DFT results

crystal & space group & case & method & result \\
\hline
(001) BiAuAs surface & P2$_1$3, #198 & slab thickness = 6.6 Å & r2SCAN & nearest-neighbor distance averaged over all atoms 2.636 Å; geometric slab thickness excluding atomic radii 5.425 Å; shortest interatomic distance 2.565 Å \\
NaAuC2 & P4/mmm & (110) surface, 10.5 Å film & HSE06 & nearest-neighbor distance averaged over all atoms 1.794 Å; geometric slab thickness excluding atomic radii 8.179 Å; shortest interatomic distance 1.234 Å \\
ordered In$_{0.5}$Ga$_{0.5}$Se & P3m1, #156 & 2D sheet, layer number N = 1 & r2SCAN+D3(BJ) & nearest-neighbor distance averaged over all atoms 2.556 Å; vertical distance between the top and bottom atoms 5.074 Å; lattice parameter along the a axis 3.876 Å \\
(110) In$_4$RbI$_5$ surface & I4/m, #87 & slab thickness = 7.7 Å & HSE06 & nearest-neighbor distance averaged over all atoms 3.255 Å; geometric slab thickness excluding atomic radii 6.183 Å; shortest interatomic distance 3.192 Å \\